DFT results

With r2SCAN+rVV10, we obtain for a hexagonal Mg (10-11)/tetragonal Nb5Te4 (110) stack an ideal work of separation (W_sep) of 1.01 J/m^2, a shortest nearest-neighbor distance across the interface of 2.92 angstrom and a Φ(Mg) − Φ(Nb5Te4) of -0.0721 eV.

Calculations on a rhombohedral Al2O3 (0001)/trigonal BaMg2Bi2 (0001) stack with r2SCAN+rVV10 with HSE06 band edges yield a band offset VBM(Al2O3) − VBM(BaMg2Bi2) of -5.07 eV and a band offset CBM(Al2O3) − CBM(BaMg2Bi2) of 2.56 eV.

With r2SCAN+rVV10, we obtain for a hexagonal BaAgSb (0001)/GaSe (0001) [P63/mmc] stack an ideal work of separation (W_sep) of 0.376 J/m^2, a shortest nearest-neighbor distance across the interface of 3.33 angstrom and an interface dipole potential of -2.06 eV.

Calculations on a cubic Ge (111)/orthorhombic YF3 (101) stack with r2SCAN+rVV10 yield an ideal work of separation (W_sep) of 0.515 J/m^2, a shortest nearest-neighbor distance across the interface of 1.91 angstrom and an interface dipole potential of 0.667 eV.